[PBEsol] spinel Lu₂CdSe₄, (110) in-plane biaxial strain of +1.5%: density = 6.785 g/cm³, mean distance to the nearest neighbour = 2.689 Å, shortest distance from Lu to its first shell of neighbours = 2.783 Å, longest distance from Lu to its first shell of neighbours = 2.794 Å, strain normal to the (110) plane = -1.445 % [experiment: unstrained Lu2CdSe4 (spinel, Fd-3m): density 6.7 g/cm³]
[rev-vdW-DF2] PbTiCSn (space group #156): density = 7.508 g/cm³, mean distance to the nearest neighbour = 2.398 Å, lattice constant a = 3.431 Å, lattice constant c = 25.10 Å, mean distance from the Ti site to its first shell of neighbours = 2.029 Å
[PBE] Ge2N2O (space group C2/m): density = 5.904 g/cm³, mean distance to the nearest neighbour = 1.859 Å, lattice constant a = 12.36 Å, lattice constant b = 3.063 Å, lattice constant c = 5.794 Å, β of the conventional cell = 103.9 °
[LDA] ZrGeO₄ (space group #115): density = 6.151 g/cm³, mean distance to the nearest neighbour = 1.938 Å, lattice constant a = 3.407 Å, lattice constant c = 5.298 Å, mean distance from the Ge site to its 4 nearest neighbours = 1.906 Å
[rev-vdW-DF2] Zn2PbTe3 (space group P3m1): density = 5.878 g/cm³, mean distance to the nearest neighbour = 2.737 Å, lattice constant a = 4.388 Å, lattice constant c = 12.21 Å, mean distance from the Pb site to its 4 nearest neighbours = 3.147 Å
[PBEsol] Mn₃GaN (space group #221): density = 7.986 g/cm³, mean distance to the nearest neighbour = 2.017 Å, lattice constant a = 3.725 Å, mean distance from the Mn site to its 2 nearest neighbours = 1.862 Å [experiment: a = 3.898 Å (perovskite)]
[PBEsol] In₂YAl₃N₆ (space group #8): density = 5.112 g/cm³, mean distance to the nearest neighbour = 1.960 Å, lattice constant a = 12.34 Å, lattice constant b = 3.344 Å, lattice constant c = 7.839 Å, β of the conventional cell = 103.9 °
[PBE] HfZr₂TiN₄ (space group #8): density = 8.434 g/cm³, mean distance to the nearest neighbour = 2.228 Å, lattice constant a = 6.251 Å, lattice constant b = 10.80 Å, lattice constant c = 6.253 Å, β of the conventional cell = 119.9 °
[rVV10] InB₃N₂As₂ (space group #25): density = 4.409 g/cm³, mean distance to the nearest neighbour = 1.677 Å, lattice constant a = 3.298 Å, lattice constant b = 6.368 Å, lattice constant c = 5.830 Å, mean distance from the In site to its 2 nearest neighbours = 1.993 Å
[PBEsol] Zn2Cd4Se3Te3 (space group P3m1): density = 5.705 g/cm³, mean distance to the nearest neighbour = 2.608 Å, lattice constant a = 4.335 Å, lattice constant c = 21.46 Å, mean distance from the Zn site to its 4 nearest neighbours = 2.594 Å
[PBE+D3(BJ)] SnSSe (space group #156), ordering with P3m1 symmetry, 40% of pairs unlike: density = 5.315 g/cm³, mean distance to the nearest neighbour = 2.645 Å, lattice constant a = 3.749 Å, lattice constant c = 29.48 Å
[PBE] MgAl₅ (space group #10): density = 2.534 g/cm³, mean distance to the nearest neighbour = 2.861 Å, lattice constant a = 5.064 Å, lattice constant b = 2.892 Å, lattice constant c = 7.124 Å, β of the conventional cell = 90.63 °
[PBE+D3(BJ)] SnBiF (space group #156): density = 8.860 g/cm³, mean distance to the nearest neighbour = 2.885 Å, lattice constant a = 4.728 Å, lattice constant c = 3.357 Å, mean distance from the Bi site to its 3 nearest neighbours = 3.197 Å
[PBEsol] MoPt (space group P4/mmm): density = 16.21 g/cm³, mean distance to the nearest neighbour = 2.700 Å, lattice constant a = 2.700 Å, lattice constant c = 4.090 Å, mean distance from the Mo site to its 12 nearest neighbours = 2.765 Å [experiment: MoPt (phase not stated): density 15.7 g/cm³ (approximate)]
[PBE] Hf₃TaC₄ (space group #166): density = 13.04 g/cm³, mean distance to the nearest neighbour = 2.287 Å, lattice constant a = 3.251 Å, lattice constant c = 31.91 Å, mean distance from the Hf site to its 6 nearest neighbours = 2.314 Å
[PBEsol] Ba₂ZrPbO₆ (space group #123): density = 7.359 g/cm³, mean distance to the nearest neighbour = 2.271 Å, lattice constant a = 4.233 Å, lattice constant c = 8.424 Å, mean distance from the Pb site to its 6 nearest neighbours = 2.129 Å
[LDA] cubic CsPbBr₃ (space group #221), (001) in-plane biaxial strain of +0.75%: density = 4.904 g/cm³, mean distance to the nearest neighbour = 3.142 Å, shortest distance from Cs to its first shell of neighbours = 4.104 Å, longest distance from Cs to its first shell of neighbours = 4.122 Å, strain normal to the (001) plane = -0.167 % [experiment: unstrained CsPbBr3 (orthorhombic, Pnma): density 4.86 g/cm³]
[PBE] HfZrCN (space group #156): density = 9.579 g/cm³, mean distance to the nearest neighbour = 2.335 Å, lattice constant a = 3.187 Å, lattice constant c = 5.828 Å, mean distance from the Zr site to its 6 nearest neighbours = 2.362 Å
[PBEsol] HfSi₂C₃ (space group #156): density = 6.212 g/cm³, mean distance to the nearest neighbour = 1.930 Å, lattice constant a = 3.217 Å, lattice constant c = 16.15 Å, mean distance from the Hf site to its 4 nearest neighbours = 2.107 Å
[PBE] ZnSiN₂ (space group #14): density = 4.522 g/cm³, mean distance to the nearest neighbour = 1.814 Å, lattice constant a = 5.372 Å, lattice constant b = 6.270 Å, lattice constant c = 5.303 Å, β of the conventional cell = 92.52 °
[PBE] ZnMn₂Se₄ (space group #227), (001) in-plane biaxial strain of -1.2%: density = 5.379 g/cm³, mean distance to the nearest neighbour = 2.501 Å, shortest distance from Se to its first shell of neighbours = 2.477 Å, longest distance from Se to its first shell of neighbours = 2.600 Å, strain normal to the (001) plane = 1.839 %
[PBEsol] TiO₂ (space group #154): density = 2.252 g/cm³, mean distance to the nearest neighbour = 1.806 Å, lattice constant a = 5.706 Å, lattice constant c = 6.266 Å, mean distance from the Ti site to its 4 nearest neighbours = 1.806 Å [experiment: TiO2 (phase not stated): density 4.26 g/cm³]
[PBEsol] In₂Ga₂AsSb₃ (space group #160): density = 5.605 g/cm³, mean distance to the nearest neighbour = 2.634 Å, lattice constant a = 4.390 Å, lattice constant c = 43.10 Å, mean distance from the As site to its 4 nearest neighbours = 2.616 Å
[PBEsol] Zr₂TiNbN₄ (space group #47): density = 7.216 g/cm³, mean distance to the nearest neighbour = 2.199 Å, lattice constant a = 3.129 Å, lattice constant b = 4.432 Å, lattice constant c = 6.293 Å, mean distance from the Zr site to its 6 nearest neighbours = 2.218 Å
[r2SCAN] ZrPt₂Si₃ (space group #26): density = 9.605 g/cm³, mean distance to the nearest neighbour = 2.448 Å, lattice constant a = 3.657 Å, lattice constant b = 9.717 Å, lattice constant c = 5.504 Å, mean distance from the Zr site to its 10 nearest neighbours = 2.872 Å
[PBE] rutile VO₂ (space group #136), alternating spin-up and spin-down (110) planes: density = 4.616 g/cm³, mean distance to the nearest neighbour = 1.917 Å [experiment: VO2 (tetragonal, P42/mnm): density 4.65 g/cm³ (theoretical density)]
[PBE] WVO₄ (space group #119): density = 6.778 g/cm³, mean distance to the nearest neighbour = 1.966 Å, lattice constant a = 3.912 Å, lattice constant c = 9.565 Å, mean distance from the W site to its 6 nearest neighbours = 1.966 Å
[PBEsol] ordered Sn₁.₅Si₀.₅Pb₃ (space group #160): density = 7.329 g/cm³, mean distance to the nearest neighbour = 2.843 Å, lattice constant a = 4.672 Å, lattice constant c = 58.53 Å, mean distance from the Pb site to its 4 nearest neighbours = 2.919 Å
[PBE] ordered Mg₀.₅Zn₀.₅Te (space group #115): density = 4.479 g/cm³, mean distance to the nearest neighbour = 2.724 Å, lattice constant a = 4.474 Å, lattice constant c = 6.388 Å, mean distance from the Mg site to its 4 nearest neighbours = 2.801 Å
[PBEsol] MgAg₂ (space group #227): density = 7.076 g/cm³, mean distance to the nearest neighbour = 2.867 Å, lattice constant a = 7.667 Å, mean distance from the Ag site to its 6 nearest neighbours = 2.711 Å
[PBE] MgAl₂ZrO₆ (space group #155): density = 4.536 g/cm³, mean distance to the nearest neighbour = 1.927 Å, lattice constant a = 5.154 Å, lattice constant c = 12.68 Å, mean distance from the Mg site to its 12 nearest neighbours = 2.612 Å
[LDA] NaNbO₃ (space group #221): density = 4.600 g/cm³, mean distance to the nearest neighbour = 2.110 Å, lattice constant a = 3.897 Å, mean distance from the Nb site to its 6 nearest neighbours = 1.948 Å [experiment: a = 3.9 Å (perovskite (E2_1), indexed as cubic perovskite type); NaNbO3 (orthorhombic, Pbcm): density 4.55 g/cm³]